alpha-alumina (No. 167), (Hf_Al + V_O) complex, charge 0, spin 1/2, about C1 symmetry, nucleus: O with 4 Al at 1.85 to 2.02 Å, 3.27 Å from the atom with the most spin | PBEsol on HSE06 geometries | ¹⁷O isotropic hyperfine coupling constant: -29.8 MHz | axial component of the ¹⁷O hyperfine tensor, (A∥ − A_iso)/2: -5.08 MHz | oxygen-17 quadrupole coupling constant (QCC): 2.11 MHz | N↑ − N↓ in the atom's Voronoi cell: 0.045 electrons
monoclinic zirconia, (Ta_Zr + V_O) complex, charge 0, spin 1/2, on the O site with 4 Zr at a mean 2.21 Å, about C1 symmetry, nucleus: O with 1 Ta at 2.04 Å and 2 Zr at 2.07 to 2.15 Å, 2.04 Å from the atom with the most spin | HSE06 | ¹⁷O isotropic hyperfine coupling constant: 0.87 MHz | axial component of the ¹⁷O hyperfine tensor, (A∥ − A_iso)/2: -4.65 MHz | oxygen-17 quadrupole coupling constant (QCC): -1.67 MHz | η_Q: 0.74 | N↑ − N↓ in the atom's Voronoi cell: 0.052 electrons | atomic p spin population ρ_p (PAW sphere): 0.012 electrons
ordered Hf₀.₅Zr₀.₅O₂ (No. 7), (Mg_Hf + Ta_Hf) complex, polar orthorhombic phase, Hf and Zr in alternate (001) planes, charge 0, spin 1/2, about C1 symmetry, nucleus: O with 1 Mg at 2.10 Å, 1 Hf at 2.27 Å and 1 Zr at 2.28 Å, with the most spin | DD-PBE0 on HSE06 geometries | ¹⁷O isotropic hyperfine coupling constant: -44.4 MHz | axial component of the ¹⁷O hyperfine tensor, (A∥ − A_iso)/2: -126 MHz | oxygen-17 quadrupole coupling constant (QCC): -14.5 MHz | N↑ − N↓ in the atom's Voronoi cell: 0.852 electrons
monoclinic HfO2 (P21/c), S on O's site next to Sn on Hf's site, charge +1, spin 1/2, on the O site with 3 Hf at a mean 2.08 Å, about C1 symmetry, nucleus: O with 4 Hf at 2.15 to 2.24 Å, 2.84 Å from the atom with the most spin | DD-PBE0 on HSE06 geometries (remark: this charge is never the stable one) | ¹⁷O isotropic hyperfine coupling constant: -11.1 MHz | axial component of the ¹⁷O hyperfine tensor, (A∥ − A_iso)/2: -6.34 MHz | oxygen-17 quadrupole coupling constant (QCC): -0.64 MHz | N↑ − N↓ in the atom's Voronoi cell: 0.040 electrons
β-gallium oxide, Rh_Ga, charge +2, spin 1, on the Ga site with 6 O at a mean 2.00 Å, about Cs symmetry, nucleus: O with 1 Rh at 1.91 Å and 2 Ga at 1.91 Å, 1.91 Å from the atom with the most spin | HSE06 | ¹⁷O isotropic hyperfine coupling constant: -11.0 MHz | axial component of the ¹⁷O hyperfine tensor, (A∥ − A_iso)/2: -13.2 MHz | N↑ − N↓ in the atom's Voronoi cell: 0.192 electrons | s contribution to the site's PAW-sphere spin magnetisation: 0.004 electrons | atomic p spin population ρ_p (PAW sphere): 0.159 electrons
wurtzite zinc oxide, (Li_Zn + N_O) complex, charge -1, spin 1/2, about C3v symmetry, nucleus: O with 1 Li at 1.92 Å and 3 Zn at 1.93 to 1.94 Å, 3.35 Å from the atom with the most spin, mean of 3 alike | HSE06 | ¹⁷O isotropic hyperfine coupling constant: -1.59 MHz | axial component of the ¹⁷O hyperfine tensor, (A∥ − A_iso)/2: -1.17 MHz | oxygen-17 quadrupole coupling constant (QCC): 2.80 MHz | η_Q: 0.05 | N↑ − N↓ in the atom's Voronoi cell: 0.005 electrons | atomic p spin population ρ_p (PAW sphere): 0.005 electrons
zircon (ZrSiO₄), (F_O + N_O) complex, charge -1, spin 1/2, about Cs symmetry, nucleus: O with 1 Si at 1.63 Å and 2 Zr at 2.18 to 2.32 Å, 2.32 Å from the atom with the most spin | PBEsol on HSE06 geometries (remark: this charge is never the stable one) | ¹⁷O isotropic hyperfine coupling constant: 1.37 MHz | axial component of the ¹⁷O hyperfine tensor, (A∥ − A_iso)/2: -0.47 MHz | oxygen-17 quadrupole coupling constant (QCC): -2.82 MHz | N↑ − N↓ in the atom's Voronoi cell: 0.007 electrons
quartz (silica) (No. 154), (As_Si + Hf_Si) complex, charge 0, spin 1/2, about C1 symmetry, nucleus: O with 1 Si at 1.63 Å and 1 As at 1.75 Å, 1.75 Å from the atom with the most spin | r2SCAN on HSE06 geometries (remark: this charge is never the stable one; in a test radical the isotropic part was over 25% off the all-electron value) | ¹⁷O isotropic hyperfine coupling constant: -42.6 MHz | axial component of the ¹⁷O hyperfine tensor, (A∥ − A_iso)/2: -9.94 MHz